We ran DFT (LDA) on Ti3VN4 (space group Pm-3m) (remark: doubtful) and found that its enthalpy of mixing ΔH_mix from the Fm-3m end members TiN and VN is 12.78 meV/atom.